First-principles data

Calculations on a neutral C interstitial in VMo2 [I4/mmm] (27-atom cell, Mo-rich) with BEEF-vdW (remark: doubtful: it includes the strain energy of another functional's geometry) yield a ΔEf of 0.5 eV.
With LDA, we obtain for a neutral Ga_In center (site 1 of 4) in GaIn4As5 [Cm] (30-atom cell, from the pure elements) (remark: doubtful: it includes the strain energy of another functional's geometry) a ΔEf of 0.0 eV.
With PBEsol, we obtain for a neutral Ca_Rh center in Sn4PdRhCa2 [Amm2] (32-atom cell, from the pure elements) a ΔEf of 2.1 eV.
With r²SCAN+D3(BJ), we obtain for a neutral V_Se center (site 3 of 9) in Pt5Se9Te [P3m1] (45-atom cell, from the pure elements) a ΔEf of 1.7 eV.